First-principles data

crystal; space group; case; theory; remark; result
Pt2AuCu; R-3m; -; PET-OMAD-S (machine-learned potential); -; "G_VRH 56.03 GPa; isotropic Young's modulus in the Voigt–Reuss–Hill (VRH) scheme 154.3 GPa; elastic tensor component C11 343.2 GPa; elastic tensor component C12 172.4 GPa; elastic tensor component C13 147.1 GPa; elastic tensor component C33 283.4 GPa"
trigonal Ti6Al2N; P-3m1; neutral Ti on the Al site (Ti(Al)), relative to the pure elements, supercell of 27 atoms; DFT-r2SCAN; -; energy of formation 1.45 eV
tetragonal Fe7Ir; I4/mmm; (100) face, 6.0 Å thick film; r2SCAN+rVV10; -; "density of states within about 0.2 eV of the Fermi energy 0.862 states/eV per atom; largest local magnetic moment (spin contribution) 3.120 μB"
Cs2InBiI6; R-3; (10-10) surface, 7.7 Å film; DFT-HSE06; -; "avg. NN distance r_NN 3.218 Å; vertical distance between the film's topmost and bottommost nuclei 8.766 Å; shortest interatomic distance 2.896 Å"
orthorhombic Ga3Al2P3Sb2; Imm2; -; DFT-PBEsol; -; hole effective mass m_h* harmonically averaged over directions 0.178 m_e
hexagonal TaNb2WS8; P-6m2; Se at the S position (Se(S)) (site 3 of 4), 1 in every 32 substituted; rVV10; -; substitution energy E_sub 0.59 eV
rhombohedral W2Fe3Al2; R3m; Co at the Fe position (Co(Fe)) (site 3 of 3), 1 in every 12 substituted; DFT-r2SCAN; doubtful: the moment doesn't fit the electron count, so bands are partly filled on this k-mesh; "total spin moment per cell 0.778 μB; largest local magnetic moment (spin contribution) 1.274 μB"
AgCu2BiF8; I-4; neutral F vacancy (site 1 of 2), 24-atom cell, from the pure elements; SevenNet-l3i5 (machine-learned potential); -; energy of formation 2.15 eV